According to MS0, a nanosheet of WMo$_2$Se$_3$Te$_3$ (Cm) (2 ML) (remark: doubtful) has an electron affinity of 3.5 eV. According to HSEsol, Mg2TiIn3S8 (R-3m) has a calculated highest occupied to lowest unoccupied eigenvalue gap of 1.704 eV and a maximum local spin moment of 0.867 μB. At the DFT (r2SCAN) level, a neutral H interstitial in HfPdSn (P63mc) (36-atom cell, from the pure elements) shows a formation enthalpy of 0.8 eV. At the N12 level, the neutral Ni vacancy (site 3 of 4) in TaNi$_9$Sb$_2$ (P4/mmm) (48-atom host supercell, chemical potentials taken from the elemental phases) (remark: doubtful: it includes the strain energy of another functional's geometry) shows a formation enthalpy of 1.0 eV.